DFT results

[HSE06] wurtzite ZnO, Li-N pair (Li_i–N_O), energetically preferred configuration in each charge state (remark: not checked against measurements): lowest principal value of the elastic dipole (positive if it expands the crystal) (charge 0) = 4.8 eV, middle principal value of the elastic dipole (positive if it expands the crystal) (charge 0) = 5.0 eV, highest principal value of the elastic dipole (positive if it expands the crystal) (charge 0) = 5.9 eV
[r²SCAN+rVV10] bare bixbyite Y2O3(111), etch step *Y + *OH + HBr(g) → *Y-Br + H2O(g) (HBr turning OH into H2O; once the site has reacted with 1 HBr), 1.94 nm² cell (remark: not checked against measurements): adsorption energy before reaction (negative if bound) = -0.34 eV, reaction energy (from the separated reactants to the separated products) = -0.38 eV, reaction energy (from the separated reactants to the adsorbed products, before desorption) = -1.03 eV, desorption energy of the gaseous product = 0.65 eV
[ωB97X-D3(BJ)] gaseous Y(NMe2)2(OH), name: bis(dimethylamido)(hydroxo)yttrium: Hirshfeld charge on the Y atom = 0.88 e, Hirshfeld charge on each dimethylamido ligand = -0.27 e, Hirshfeld charge on the hydroxo ligand = -0.33 e
[PBEsol at r²SCAN's lattice] hexagonal GaN, N-N pair (N_i–N_i), charge state +1, C1 symmetry: mean distance from N to 2 N neighbours (for the other of the defect's two N) = 1.373 Å, mean distance from N to 2 N neighbours (for one of the defect's two N) = 1.376 Å